| formula | symmetry | system | functional | remark | result |
|---|---|---|---|---|---|
| rhombohedral SnCoLa2 | R3m | (11-20) plane strained biaxially by +0.8% | r2SCAN meta-GGA | - | lowest optical phonon at the zone centre (negative if imaginary) 82.55 cm⁻¹ |
| rhombohedral Si3Ge7 | R3m | (0001) plane strained biaxially by -1% | PET-OMat-S (machine-learned potential) | - | lowest optical phonon at the zone centre (negative if imaginary) 47.36 cm⁻¹ |
| rhombohedral SnCsP | R3m | - | DFT (PBEsol) | - | mean electron effective mass 0.31 m_e |
| orthorhombic Sn2Cs2Br4ClI | Amm2 | - | HSE06 hybrid DFT | - | mean distance from Br to its nearest neighbour 2.843 Å |
| MgAuZn2 | P4/mmm | - | r2SCAN meta-GGA | without LO-TO splitting | highest zone-center phonon frequency 268 cm-1 |
| BaSr7Si16 | Pm | - | DFT (PBEsol) | - | longitudinal speed of sound in a polycrystal 4.548 km/s; transverse speed of sound in a polycrystal 2.631 km/s; elastic Debye temperature 297.2 K |
| tetragonal Ga3Y4Ag | P4/mmm | - | HSE06 hybrid DFT | doubtful: it includes the strain energy of another functional's geometry | formation energy -0.61 eV/atom |
| HfNbMo2 | Pm | on the lattice of TiNbMo2 | vdW-DF-cx | - | computed band gap 0.00 eV |
| rhombohedral ZrHf2N2 | R-3m | - | r2SCAN+rVV10 | - | volume 13.9 Å³/atom |
| monoclinic PtNiBa4 | P2/m | - | HISS | - | computed band gap 0.00 eV |
| tetragonal zircon bismuth vanadate | I41/amd | [001] axis strained by +4.5%, remaining dimensions unchanged | r2SCAN50 | - | computed band gap 6.79 eV |
| BeHg2ZnTe4 | R3m | - | DFT (PBEsol) | - | lowest optical phonon at the zone centre (negative if imaginary) 18.20 cm⁻¹ |